{"compound": "Sc-Rh-Ir-Zn compound ScRhIrZn", "space_group": "Pmmm", "method": "DFT (r2SCAN)", "modulus of elasticity in shear [GPa]": 74.0, "modulus of elasticity [GPa]": 196, "Poisson ratio (ν)": 0.32, "crystallographic density Dx [g cm⁻³]": 11.4, "bulk modulus [GPa]": 184, "universal anisotropy index (5G_V/GR + KV/KR − 6)": 0.39}
{"compound": "CaTi3O7", "space_group": "Pnma", "method": "DFT (r2SCAN)", "modulus of elasticity in shear [GPa]": 40.4, "modulus of elasticity [GPa]": 94.3, "Poisson ratio (ν)": 0.17, "crystallographic density Dx [g cm⁻³]": 3.37, "bulk modulus [GPa]": 29.3, "universal anisotropy index (5G_V/GR + KV/KR − 6)": 3.8}
{"compound": "Nd-Ag-Pb compound NdAgPb", "space_group": "P6_3mc", "method": "DFT (r2SCAN)", "modulus of elasticity in shear [GPa]": 37.8, "modulus of elasticity [GPa]": 95.6, "Poisson ratio (ν)": 0.26, "crystallographic density Dx [g cm⁻³]": 9.67, "bulk modulus [GPa]": 66.1, "universal anisotropy index (5G_V/GR + KV/KR − 6)": 0.19}
{"compound": "strontium magnesium fluoride (Sr4Mg6F19)", "space_group": "I23", "method": "DFT (r2SCAN)", "modulus of elasticity in shear [GPa]": 30.9, "modulus of elasticity [GPa]": 77.5, "Poisson ratio (ν)": 0.25, "crystallographic density Dx [g cm⁻³]": 3.71, "bulk modulus [GPa]": 52.1, "universal anisotropy index (5G_V/GR + KV/KR − 6)": 0.22}